Simulation summary

monoclinic Hf2Mg3Sc6Te16 (C2/m, monoclinic) by hybrid DFT (HSE06) -> calculated Eg (direct) 0.99 eV, calculated E_gap with SO coupling 0.66 eV
cubic CaDy2O4 (Fd-3m, cubic) by r2SCAN+rVV10 (remark: 4f moments left out) -> total magnetic moment per atom 0.00 μB per atom
C14 Ir2Mg(10-12) by DFT (r2SCAN) -> surface energy per unit area 1.93 J m-2
monoclinic Al2O7Si2 (P21/c, monoclinic), compare: mixture by DFT (LDA) -> V0 (LDA) 9.18 Å3/atom, LDA-calculated formation enthalpy ΔHf at 0 K -3.228 eV per atom [measured: Al2O7Si2 (metakaolinite): formation enthalpy = -792.7 kcal/mol, or -3.125 eV/atom (298 K)]
orthorhombic Ba2Ca2H5RbS4Sr2 (Ccce, orthorhombic) by DFT (r2SCAN) -> calculated band-gap energy 2.71 eV
rhombohedral Ba9Ni4O27Sn5 (R-3m, rhombohedral) by DFT (r2SCAN) -> total magnetic moment per atom 0.00 μB per atom
hexagonal O9Rb2Si3Ti (P63/m, hexagonal) by a fit to the RPA's screening (on r2SCAN's bands) -> inverse screening length μ 1.37 Å⁻¹
AlP (P63cm) by DFT (r2SCAN) -> crystal density 1.55 g cm⁻³, energy above the convex hull of competing phases 235 meV per atom, E_coh per atom 4.01 eV per atom [measured: AlP (F-43m): cohesive energy = 4.26 eV per atom; AlP (cubic, F-43m): density = 2.4 g/cm³ (300 K)]